Compound; Symmetry; System; Functional; Remark; Result
hydroxylated monoclinic ZrO2(-111), with 4.5 bridging OH per nm²; -; reaction SiMe2(NMe2)2 → SiMe2(NMe2)* + NMe2* (SiMe2(NMe2)2 = bis(dimethylamino)dimethylsilane), 1.33 nm² cell, gas at 10 Pa; transition-state theory on r2SCAN+rVV10; "this method missed its lab check on sticking probabilities; a lower path may exist; includes a rearrangement of the surface; the product can fall back, so it assumes a further step that takes 1 s; with estimated vibrations"; "log10 of the net rate per site in s⁻¹ at 150 °C, ignoring competing reactions -7.0; log10 of the net rate per site in s⁻¹ at 250 °C, ignoring competing reactions -6.1; log10 of the net rate per site in s⁻¹ at 350 °C, ignoring competing reactions -7.3; log10 of the net rate per site in s⁻¹ at 450 °C, ignoring competing reactions -8.6"
SiC; F-43m; S on C's site at the intrinsic stacking fault on (111), charge 0; r2SCAN (VASP); the charge may not stay on the guest; "Bader charge on S at the site closest to the fault plane -1.6 e; closest sulfur–silicon contact at the position nearest the plane of the fault 2.180 Å; off-site shift Δr(S) at the site closest to the fault 0.03 Å; net atomic charge of S from Bader analysis, far from the fault -1.6 e; minimum S–Si distance far from the fault plane 2.188 Å; off-center displacement of S far from the fault 0.00 Å"
gas-phase dissociation BMe2(StBu) → BMe2 + StBu; -; -; r2SCAN-D4//ωB97X-D3(BJ); not checked against measurements; bond dissociation energy at 0 K 4.29 eV
amorphous Ga-Zn oxide (Ga:Zn = 1:2); -; "Zn atom (bonded to 4 O; 3.17 Å from the defect) at interstitial H (charge -1; as a hydroxyl; nearest metals Ga at 2.3 Å, Zn at 2.3 Å, Zn at 2.4 Å, Zn at 2.6 Å and Zn at 2.7 Å)"; HSE06 on r2SCAN geometries; "such values missed their lab check; a learned potential made the glass; metals trap two of the electrons, and in HSE06 such forms are almost never as stable as charge +1; includes a lasting rearrangement of the glass; the sign means little, as η is near 1"; ⁶⁷Zn NQCC (C_Q) 17.7 MHz
gas-phase ion-pair formation e⁻ + SiF3(OMe) → SiF2(OMe)⁺ + F⁻ + e⁻; -; -; PBE0-D3(BJ)//ωB97X-D3(BJ); not checked against measurements; thermochemical threshold at 0 K 11.52 eV
Zn-doped wurtzite GaN with 6.25% cation substitution and compensating N vacancies on 2.08% of N sites; -; stress-free, one quasi-random Ga45Zn3N47 cell, uniform polarization reversal through the layered hexagonal structure; r2SCAN+rVV10; -; "volume per cation site at the transition state 22.28 Å3; c/a ratio at the saddle point 1.404; calculated energy band gap (at the transition state) 0.92 eV"
bare α-Al2O3(0001) slab; -; ordered monolayer of the phosphonic acid C11H25O4P (R-PO(OH)2 → RPO3H* + H*, R = 11-hydroxyundecyl, H* on a surface anion), 5.11 molecules per nm², 1 per cell; rev-vdW-DF2; "not checked against measurements; protons moved, so the layer isn't quite the equation's product; includes a rearrangement of the surface"; "SAM formation energy per molecule vs the unfunctionalized surface and gas-phase precursor (negative if exothermic) -4.27 eV; area-normalized reaction energy with respect to the uncoated substrate and the vapor (negative values favorable) -21.8 eV/nm²"
Si-O bond breaking by OH⁻ (aqueous, SiO_xN_y cluster model Si(NH2)3-OSiH3); -; 3 further explicit waters, etchant at 1 mol/L, associative path; PBE0-D3(BJ)/SMD//B3LYP-D4; this method missed its lab check; "ΔG‡ at 25 °C (maximum rise in G from the reactants or any prior minimum) 66.9 kJ/mol; log10(k_Eyring/s⁻¹) per bond at 25 °C with 1 mol/L etchant 1.1"
amorphous SiOCN with 11% H (modelled as Si40O40N18C10H14); -; reaction Si-O + NH3 → Si-NH2 + H-O of one molecule with one Si-O bond, at one 1.65 Å bond picked for a low transition state and for a low product, with the attacked Si bonded to 2 O and 2 N, and the leaving O to 2 Si at an angle of 134° to the bond; r2SCAN on r2SCAN+rVV10 geometries; "barely checked against measurements; the glass is a bond-switching model; probably about 0.2 eV too low, to judge by coupled cluster on molecules"; "transition state energy ETS (referenced to the free gas and pristine glass) 0.52 eV; activation barrier ΔE‡ referenced to the molecule's most stable precursor state at the bond 0.95 eV"
La/Gd co-doped o-HfO2 (nonpolar Pbcn, 3.12 cation% La, 3.12 cation% Gd, 1.56% of O sites vacant for charge compensation); -; stress-free, one quasi-random Hf30LaGdO63 cell; HSE06 on r2SCAN+rVV10 geometries; "not checked against measurements; 4f levels left out"; "highest occupied state relative to that of the ferroelectric Pca2_1 phase (anion alignment) -0.27 eV; conduction band minimum relative to that of the polar Pca21 phase (aligned at the anions) -0.25 eV"
SiOCH, modeled as methylated amorphous SiO2 with 2.8 Si-CH3 and 1.4 OH per nm²; -; reaction Mo(CO)6 → Mo(CO)5* + CO, 1.45 nm² cell, gas at 10 Pa; transition-state theory on rev-vdW-DF2//r2SCAN+rVV10; "this method missed its lab check on sticking probabilities; one patch of a glass that a learned potential made; the slab may have a lower form"; "Arrhenius activation energy at 250 °C, relative to the adsorbed state 1.34 eV; log k (base 10, k in s⁻¹) for the surface reaction from the adsorbed state at 250 °C 0.7; log10(k_rev/s⁻¹) at 250 °C 10.4; log10 of the reaction probability per impingement at T = 250 °C -12.5"
the gas-phase abstraction Si(CH3)3(N(CH3)2) + H → Si(CH3)3(N(CH2)(CH3)) + H2; -; -; PW6B95-D3(BJ)//ωB97X-D3(BJ); the same calculation in ωB97M-V missed its lab check on activation energies; enthalpy barrier at 298 K with respect to the free reactants on the doublet potential energy surface -1.2 kJ/mol
bare W(110) slab; -; "MoF6 adsorbed on a full inhibitor layer of acetic acid (bound by AcOH → C2H3O2* + ½ H2; 7.4 per nm²), 1.48 nm² cell"; transition-state theory on optB88-vdW//r2SCAN+rVV10; "not checked against measurements; each molecule is taken to wait as the bound ion; the adsorbed precursor is ionized, so this holds only at about one per cell; with estimated vibrations"; "Arrhenius activation energy for molecular desorption (400 °C) 1.49 eV; log10 of the molecular desorption rate constant in s⁻¹ at 250 °C 0.9; log10 of the molecular desorption rate constant in s⁻¹ at 400 °C 4.1; log10 of the molecular desorption rate constant in s⁻¹ at 550 °C 6.2"
gas-phase reaction YCp2(OiPr) → YCp2 + OiPr; -; -; a collision-limit estimate on CCSD(T)//PBE0-D3(BJ); "not checked against measurements; the program warned about an electronic state"; "log10(k∞,max/s⁻¹) at 200 °C -35.5; log10(k∞,max/s⁻¹) at 300 °C -25.9; log10(k∞,max/s⁻¹) at 400 °C -19.2"
a-InGaZnO4 (low density, 5.53 g/cc); -; "O atom (bonded to 2 In, 1 Ga and 1 Zn; 3.26 Å from the defect) at interstitial H (charge -1; as a hydroxyl; nearest metals Ga at 2.4 Å, In at 2.8 Å, In at 2.8 Å, Ga at 2.9 Å and Zn at 2.9 Å)"; LAK on r2SCAN geometries; "such values missed their lab check; a learned potential made the glass; it may ionize in a larger cell; metals trap two of the electrons, and in HSE06 such forms are almost never as stable as charge +1; includes a lasting rearrangement of the glass"; NQCC C_Q for ¹⁷O -1.94 MHz
formation of [TaO(C6H4NO2)(OH)2(H2O)] from [TaO(OH)3(H2O)2] and C6H5NO2 in aqueous solution with release of 2 H2O; -; ligand, in any protonation state: picolinate; ωB97M-V/SMD//B3LYP-D4 with 12 explicit outer waters; not checked against measurements, and ωB97M-V/SMD's mean absolute error on binding constants is 1.8 log units; "logarithmic equilibrium constant log K at 25 °C 5.9; standard molar Gibbs energy of reaction at 25 °C -33.8 kJ/mol"